Computed values

crystal  symmetry  theory  computed electronic band gap [eV]
K2Sr3Si8  R-3m  HSE06  1.66